[HSE06] Hf5Ru6Sn (Immm), V_Hf^{×} defect (site 3 of 3), pure-element reservoirs, 24-atom supercell (remark: doubtful: it includes the strain energy of another functional's geometry): ΔEf = 6.0 eV
[r²SCAN] Rh7In (Fm-3m), V_Rh^{×} defect (next to 2 In and 10 Rh), 32-atom simulation cell, In-rich chemical potentials: ΔEf = 1.5 eV
[r²SCAN] perovskite LaZrNO2, V_O^{×} defect, pure-element reservoirs, 40-atom supercell: ΔEf = 6.7 eV
[LDA] CdIn2GeN4 (I-42m), V_Cd^{×} defect, pure-element reservoirs, 32-atom supercell (remark: doubtful: it includes the strain energy of another functional's geometry): ΔEf = 4.0 eV
[r²SCAN+D3(BJ)] NbWS2Se2 (Cm), V_S^{×} defect (site 4 of 4), pure-element reservoirs, 24-atom supercell: ΔEf = 3.9 eV
[r²SCAN+SOC] Sc5As3 (P6_3/mcm), V_Sc^{×} defect (8-fold site), 48-atom simulation cell, Sc-rich chemical potentials (remark: doubtful: it includes the strain energy of another functional's geometry): ΔEf = 0.7 eV
[HSE06] In2AlN2As (P3m1), V_In^{×} defect (4-fold site), pure-element reservoirs, 24-atom supercell (remark: doubtful: it includes the strain energy of another functional's geometry): ΔEf = 5.9 eV
[MACE-MPA-0 (machine-learned potential)] TiPd3Zn2 (P4/mmm), V_Pd^{×} defect (next to 4 Pd and 8 Zn), pure-element reservoirs, 24-atom supercell: ΔEf = 1.5 eV
[HSE06] Fr3Cu3As2 (R-3m), V_Cu^{×} defect, pure-element reservoirs, 32-atom supercell (remark: doubtful: it includes the strain energy of another functional's geometry): ΔEf = 1.4 eV
[r²SCAN+SOC] Bi3InTe6 (Cmc2_1), H_i^{×} defect, pure-element reservoirs, 40-atom supercell (remark: doubtful: it includes the strain energy of another functional's geometry): ΔEf = 0.1 eV
[HSE06] BaPd4B (Pnma), neutral Pd interstitial, 24-atom cell, from the pure elements (remark: doubtful: it includes the strain energy of another functional's geometry): ΔEf = 2.1 eV
[PET-OMat-S (machine-learned potential)] Ti11Sb5 (C2), Ti_Sb^{×} defect (site 2 of 2), 32-atom simulation cell, Sb-rich chemical potentials: ΔEf = 2.5 eV
[PET-OMat-S (machine-learned potential)] Zr2Ga (P6_3/mmc), V_Zr^{×} defect (14-fold site), 36-atom simulation cell, Ga-rich chemical potentials: ΔEf = 0.5 eV
[optB88-vdW] In3AlAs3Sb (Pm), In_Sb^{×} defect, pure-element reservoirs, 32-atom supercell (remark: doubtful: it includes the strain energy of another functional's geometry): ΔEf = 1.3 eV
[r²SCAN] InCrGaF6 (C2), Ga_i^{×} defect, pure-element reservoirs, 27-atom supercell: ΔEf = 1.4 eV
[PBEsol] MgPd7Te2 (I4/mmm), Pd_i^{×} defect, pure-element reservoirs, 30-atom supercell: ΔEf = 0.1 eV